First-principles data

[PBEsol on HSE06 geometries] 4H-carborundum, vanadium incorporated on the Si sublattice complexed with As incorporated on the Si sublattice, 4H polytype, charge 0, spin 1, on the hexagonal site of Si and the quasi-cubic site of Si, about Cs symmetry, nucleus: Si with 4 C at 1.85 to 1.91 Å, 3.01 Å from the atom with the most spin (remark: the isotropic part lacks core polarization): isotropic ²⁹Si hyperfine parameter A_iso = -23.3 MHz, b(²⁹Si) (A∥ = a + 2b) = -0.88 MHz
[r2SCAN on HSE06 geometries] diamond cubic elemental silicon [Fd-3m, no. 227], interstitial Na atom complexed with substitutional Pt, charge 0, spin 1/2, about C1 symmetry, nucleus: Si with 1 Pt at 2.32 Å and 3 Si at 2.33 to 2.38 Å, 2.32 Å from the atom with the most spin (remark: the ground state is unsure; the isotropic part lacks core polarization): isotropic ²⁹Si hyperfine parameter A_iso = -52.7 MHz, b(²⁹Si) (A∥ = a + 2b) = -11.2 MHz